Calculated properties

Pt2Ni3Al5 (space group P4/mmm), neutral Ni vacancy (14-fold site), 40-atom cell, from the pure elements by r2SCAN+rVV10 (remark: doubtful: it includes the strain energy of another functional's geometry) → formation energy 1.16 eV
Pb4S2SeTe (space group P-1, #2), neutral Li interstitial, 32-atom cell, chemical potentials of the pure elements by r2SCAN meta-GGA → formation energy -0.30 eV
ordered Ge1.5Si3.5C (space group P3m1, #156), neutral Ge vacancy (next to 4 Si), 48-atom cell, chemical potentials of the pure elements by DFT (PBEsol) → formation energy 0.82 eV
WY3O7 (space group C2221, #20), neutral Y-on-W antisite, 44-atom cell, chemical potentials of the pure elements by HSE06 hybrid DFT (remark: doubtful: it includes the strain energy of another functional's geometry) → formation energy -6.02 eV
Al9Fe2Ba (space group P6/mmm, #191), neutral Al vacancy (10-fold site), 24-atom cell, chemical potentials of the pure elements by revTPSS (remark: doubtful: it includes the strain energy of another functional's geometry) → formation energy 2.30 eV
Sn5Cu2AgAu4 (space group P3m1, #156), neutral Au vacancy (site 2 of 4), 36-atom cell, chemical potentials of the pure elements by DFT (PBEsol) → formation energy 0.62 eV
ZrTa3C4 (space group R-3m), neutral O interstitial, 32-atom cell, from the pure elements by mBEEF (remark: doubtful: it includes the strain energy of another functional's geometry) → formation energy 1.24 eV
Al3NiCo2 (space group P4/mmm, #123), neutral Al vacancy (next to 4 Co and 4 Ni), 24-atom cell, chemical potentials of the pure elements by DFT-LDA (remark: doubtful: it includes the strain energy of another functional's geometry) → formation energy 3.19 eV
CoPtNi2 (space group I-4m2), neutral N interstitial, 32-atom cell, from the pure elements by r2SCAN+rVV10 (remark: doubtful: it includes the strain energy of another functional's geometry) → formation energy 1.08 eV
Au3PdZr2 (space group P4mm, #99), neutral Pd-on-Au antisite (next to 5 Au and 5 Zr), 24-atom cell, chemical potentials of the pure elements by r2SCAN-L (remark: doubtful: it includes the strain energy of another functional's geometry) → formation energy -0.53 eV
ordered InSe0.5S0.5 (space group P63mc, #186), neutral In vacancy (site 2 of 4), 48-atom cell, chemical potentials of the pure elements by r2SCAN+D3(BJ) → formation energy 3.30 eV
Sn2ZrHfO8 (space group Pm, #6), neutral O vacancy (next to 2 Sn and 1 Zr), 24-atom cell, chemical potentials of the pure elements by DFT-LDA (remark: doubtful: it includes the strain energy of another functional's geometry) → formation energy 4.26 eV
RhLa6P2S3 (space group C2/m, #12), neutral P vacancy, 36-atom cell, chemical potentials of the pure elements by HSE06 hybrid DFT (remark: doubtful: it includes the strain energy of another functional's geometry) → formation energy 4.15 eV
AlSnS2 (space group R-3m), neutral Al-on-Sn antisite, 28-atom cell, from the pure elements by r2SCAN meta-GGA → formation energy 0.12 eV
WNb11 (space group Immm, #71), neutral Nb vacancy (site 3 of 5), Nb-rich limit, 36-atom supercell by GAM (remark: doubtful: it includes the strain energy of another functional's geometry) → formation energy 4.94 eV
α-FeSO4 (space group Cmcm), neutral Fe-on-S antisite, 36-atom cell, from the pure elements by r2SCAN+rVV10 (remark: doubtful: it includes the strain energy of another functional's geometry) → formation energy 1.67 eV